DFT results

- monoclinic hafnium oxide, Ca$_{Hf}$-Ta$_{Hf}$ associate, charge -2, spin 1/2, about C1 symmetry, nucleus: O with 3 Hf at 2.09 to 2.29 Å and 1 Ta at 2.26 Å, 2.26 Å from the atom with the most spin: DD-PBE0 on HSE06 geometries isotropic ¹⁷O hyperfine coupling a -0.04 MHz, axial ¹⁷O hyperfine coupling b (A∥ = a + 2b) -3.84 MHz, quadrupole coupling eQVzz/h of ¹⁷O -1.07 MHz, net spin on the atom (in its Voronoi cell) 0.041 electrons
- corundum (alumina), Mg$_{Al}$-N$_{O}$ associate, charge 0, spin 1, about C1 symmetry, nucleus: O with 4 Al at 1.85 to 2.01 Å, 2.63 Å from the atom with the most spin: r2SCAN on HSE06 geometries (remark: in a test radical the isotropic part was over 25% off the all-electron value) isotropic ¹⁷O hyperfine coupling a -5.88 MHz, axial ¹⁷O hyperfine coupling b (A∥ = a + 2b) -5.08 MHz
- beta-gallium oxide (#12), Mg$_{Ga}$-Mg$_{Ga}$ associate, charge +1, spin 3/2, on the Ga site with 6 O at a mean 2.00 Å and the Ga site with 6 O at a mean 2.00 Å, about C1 symmetry, nucleus: O with 3 Ga at 1.89 to 2.01 Å, 4.05 Å from the atom with the most spin: DD-PBE0 on HSE06 geometries isotropic ¹⁷O hyperfine coupling a -19.9 MHz, axial ¹⁷O hyperfine coupling b (A∥ = a + 2b) -16.2 MHz, quadrupole coupling eQVzz/h of ¹⁷O -0.72 MHz, net spin on the atom (in its Voronoi cell) 0.291 electrons
- monoclinic ZrO2 (P21/c), S on O's site, charge +1, spin 1/2, on the O site with 3 Zr at a mean 2.09 Å, about C1 symmetry, nucleus: O with 4 Zr at 2.18 to 2.28 Å, 2.86 Å from the atom with the most spin: HSE06 (remark: this charge is never the stable one) isotropic ¹⁷O hyperfine coupling a -17.0 MHz, axial ¹⁷O hyperfine coupling b (A∥ = a + 2b) -7.15 MHz, quadrupole coupling eQVzz/h of ¹⁷O -0.66 MHz, field-gradient asymmetry η 0.26, net spin on the atom (in its Voronoi cell) 0.047 electrons, net s spin on the atom (in its PAW sphere) 0.002 electrons
- HZO (HfZrO$_4$) (#7), Sr$_{Hf}$-V$_{O}$ associate, polar orthorhombic phase, Hf and Zr in alternate (001) planes, charge -1, spin 1/2, on the O site with 2 Hf and 1 Zr at a mean 2.11 Å, about C1 symmetry, nucleus: O with 2 Hf at 2.09 to 2.33 Å and 2 Zr at 2.16 to 2.24 Å, 2.24 Å from the atom with the most spin: DD-PBE0 on HSE06 geometries isotropic ¹⁷O hyperfine coupling a -14.9 MHz, axial ¹⁷O hyperfine coupling b (A∥ = a + 2b) -4.89 MHz, net spin on the atom (in its Voronoi cell) 0.079 electrons
- magnesium oxide (MgO), Rh$_{Mg}$, charge +2, spin 1/2, about D4h symmetry, nucleus: O with 6 Mg at 2.09 to 2.13 Å, 3.62 Å from the atom with the most spin, mean of 8 alike: HSE06 isotropic ¹⁷O hyperfine coupling a -0.55 MHz, axial ¹⁷O hyperfine coupling b (A∥ = a + 2b) -0.58 MHz, quadrupole coupling eQVzz/h of ¹⁷O -0.11 MHz, net spin on the atom (in its Voronoi cell) 0.002 electrons, net p spin on the atom (in its PAW sphere) 0.002 electrons